hydroxylated monoclinic HfO2 (-111) facet with 2.3 terminal OH and 2.3 μ-OH groups per nm², C atom (in C2H7N, which has no bond to the surface; bonded to 3 H and N; one of 2 alike) of reacted Zr(NMe2)4 (split into C6H18N3Zr (on Hf and O) and C2H7N (with H from the slab, with no bond to the surface)), areal coverage of 0.76 per square nanometer by r2SCAN+rVV10 (remark: other products may be lower) => shortest bond length C-H 1.09 Å, longest bond length C-H 1.10 Å, bond length C-N 1.45 Å, height above the adsorbate-free surface's top heavy atom 2.3 Å
uncovered (0001) face of ruthenium, C atom (bonded to 3 H and C) of intact adsorbed EtOH, areal coverage of 0.99 per square nanometer by r2SCAN+rVV10 => shortest bond length C-H 1.09 Å, longest bond length C-H 1.10 Å, bond length C-C 1.50 Å, height above the adsorbate-free surface's top heavy atom 3.3 Å
uncovered (110) face of molybdenum, C atom (bonded to 3 H and O; one of 4 alike) of intact adsorbed Hf(OMe)4, areal coverage of 0.89 per square nanometer by r2SCAN+rVV10 => shortest bond length C-H 1.09 Å, longest bond length C-H 1.10 Å, bond length C-O 1.42 Å, height above the adsorbate-free surface's top heavy atom 3.2 Å
α-cristobalite SiO2 (101) with silanol number αOH = 4.9 nm⁻² (single silanols), C atom (in C8H13HfO; bonded to 3 H and Hf) of the adsorbed product of the step O-H* + Hf(MeCp)2Me(OMe) → O-Hf(MeCp)Me(OMe)* + MeCpH, areal coverage of 0.61 per square nanometer by r2SCAN+rVV10 (remark: the product may have lower forms) => shortest bond length C-H 1.09 Å, longest bond length C-H 1.10 Å, bond length C-Hf 2.21 Å, height above the adsorbate-free surface's top heavy atom 2.3 Å
Si(100)-(2×1), with one OH and one H on each dimer, and every OH on the same side of the row, C atom (in C6H16HfN2; bonded to 3 H and N; one of 2 alike) of the adsorbed product of the step O-H* + O-Hf(NEtMe)3* → (O)2Hf(NEtMe)2* + HNEtMe (earlier: Hf(NEtMe)4 binds at O-H and loses NEtMe as HNEtMe), coverage 0.85 per nm² by r2SCAN+rVV10 (remark: the product may have lower forms) => shortest bond length C-H 1.09 Å, longest bond length C-H 1.10 Å, bond length C-N 1.45 Å, height above the adsorbate-free surface's top heavy atom 4.1 Å
β-Si3N4 (0001) surface without adsorbates, C atom (in C2H5Zn; bonded to 2 H, C and Zn, and to Si of the surface) of reacted ZnEt2 (split into C2H5Zn (on N and Si) and C2H5 (on Si)), areal coverage of 0.67 per square nanometer by r2SCAN+rVV10 (remark: the surface is metastable, as it has a lower form; other products may be lower) => shortest bond length C-H 1.09 Å, longest bond length C-H 1.13 Å, bond length C-C 1.54 Å, bond length C-Zn 2.38 Å, bond length C-Si (to the surface) 1.95 Å, height above the adsorbate-free surface's top heavy atom 1.5 Å
amorphous InGaZnO4 with 6.9 OH per nm², C atom (bonded to 3 H and Si; one of 2 alike) of intact adsorbed SiMe2(NMe2)2, coverage 0.86 per nm² by r2SCAN+rVV10 (remark: one small patch, and a learned potential made the glass; the surface is metastable, as it has a lower form; a bond of the surface opens) => shortest bond length C-H 1.09 Å, longest bond length C-H 1.10 Å, bond length C-Si 1.85 Å, height above the adsorbate-free surface's top heavy atom 2.8 Å